First-principles data

r²SCAN on r²SCAN+rVV10 geometries gives a surface Zr atom (bonded to 6 O, and to Cl of the adsorbate; 1.2 Å below the adsorbate-free surface's top heavy atom) beside the adsorbed product of the step O-H* + TaCl5 → O-TaCl4* + HCl on hydroxylated m-ZrO$_{2}$($\bar{1}$11) at a bridging OH coverage of 4.5 nm⁻² (at a coverage of 0.75/nm²) (remark: the product may have lower forms) a ground-state QTAIM charge of Zr of 2.65 e and a Q$_{Bader}$ of Zr (final state, incl. core-hole charge) of 2.68 e.